DFT results

PBE+D3(BJ) predicts that 2H beta-gallium selenide (strained +1.12% in shear between [1-100] and [0001]) has a conduction-band effective mass of 0.11 m₀. Measurements on unstrained GaSe (hexagonal, P63/mmc) find an electron mass of 1.6 m_e (along c).
GGA-PBEsol predicts that CdAl4O7 (C2/c) (+2.4% uniaxial deformation along [100]) has a conduction-band effective mass of 0.40 m₀.
r²SCAN gives Pb3Hg2ZnTe6 (P3m1) (remark: doubtful) a conduction-band effective mass of 0.16 m₀.
r2SCAN+D4 gives Mg3Zn2CdS3Se3 (P31m) a conduction-band effective mass of 0.18 m₀.
r²SCAN gives titanium dioxide(B) (ε = -3% along [010], all other strain components zero) a conduction-band effective mass of 1.96 m₀. When unstrained TiO2 (anatase, I41/amd) is measured, the electron mass is 1 m_e (approximate).
rSCAN predicts that BeAl2P2S (P-6m2) has a conduction-band effective mass of 0.36 m₀.
SCAN predicts that BeS2 (Cccm) ((001)-plane biaxial strain: +3%) has a conduction-band effective mass of 0.38 m₀.
GGA-PBE predicts that Ti2N2O (Cmc2_1) has a conduction-band effective mass of 0.95 m₀.
GGA-PBEsol gives delafossite copper indium oxide a conduction-band effective mass of 0.49 m₀.
TPSS gives vacancy-ordered double perovskite Cs2SnCl6 (Fm-3m) a conduction-band effective mass of 0.77 m₀.
GGA-PBE gives ordered Hf0.25Ti0.75O2 (Cmmm) (biaxially strained by +1.5% in the (010) plane, cell otherwise fixed) (remark: doubtful) a conduction-band effective mass of 1.10 m₀.
revPBE gives Al3P2As (Imm2) (remark: doubtful) a conduction-band effective mass of 0.33 m₀.
GGA-PBEsol gives Ge3HfO8 (Immm) (-1.5% uniaxial deformation along [010]) a conduction-band effective mass of 0.27 m₀.
revPBE predicts that Ga3PAs2 (P3m1) has a conduction-band effective mass of 0.03 m₀.
GGA-PBEsol gives LiNb2AgO6 (R32) a conduction-band effective mass of 0.59 m₀.
mBJ gives ordered Sn0.75Si0.25O2 (R-3) (biaxially strained by +2.4% in the (0001) plane, cell otherwise fixed) a conduction-band effective mass of 0.22 m₀.
r²SCAN predicts that TiSiC2 (R3m) (biaxially strained by +2% in the (0001) plane, cell otherwise fixed) (remark: doubtful) has a conduction-band effective mass of 0.71 m₀.
GGA-PBE predicts that ordered In0.5GaAl0.5O3 (R3) has a conduction-band effective mass of 0.23 m₀.
LDA gives ordered HfSn0.5Ge0.5O4 (Cm) a conduction-band effective mass of 0.46 m₀.
GGA-PBEsol predicts that a sheet of MoS2 (+1% uniaxial strain along a shortest lattice vector, other dimensions held) has a conduction-band effective mass of 0.43 m₀.
r²SCAN gives a 2D slab of TlF (thallium(I) fluoride) a conduction-band effective mass of 0.37 m₀.
AM05 gives CdZn5O6 (Cm) ((100)-plane biaxial strain: +0.8%) a conduction-band effective mass of 0.12 m₀.
r²SCAN predicts that smithsonite (ZnCO3) (R-3c) (-0.8% biaxial strain in the (0001) plane) has a conduction-band effective mass of 0.69 m₀.
GGA-PBEsol gives YNbO4 (yttrium niobate) (P2_1) a conduction-band effective mass of 1.88 m₀.
LDA predicts that BaPbZr2O6 (Pmm2) has a conduction-band effective mass of 0.68 m₀.
r²SCAN gives Ga2Al3BN6 (Cm) a conduction-band effective mass of 0.32 m₀.
GGA-PBE predicts that YSc2InN4 (I-4m2) ((001)-plane biaxial strain: +2%) has a conduction-band effective mass of 0.34 m₀.
RPBE+D3 predicts that LiCl (lithium chloride) (P6_3/mmc) has a conduction-band effective mass of 0.49 m₀.
GGA-PBE gives Ga2LuAlO6 (R3) a conduction-band effective mass of 0.30 m₀.
GGA-PBEsol predicts that ordered Cd0.25Zn0.75O (I-42m) (cell parameters taken from MgZn3O4) (remark: doubtful: the gap is so narrow that the bands may be inverted) has a conduction-band effective mass of 0.06 m₀.
LDA gives buetschliite (K2CaC2O6) ((0001)-plane biaxial strain: +3%) a conduction-band effective mass of 1.10 m₀.
GGA-PBEsol gives NaBS2 (sodium metathioborate) (P2_1/c) (biaxially strained by +2.25% in the (001) plane, cell otherwise fixed) (remark: doubtful) a conduction-band effective mass of 1.02 m₀.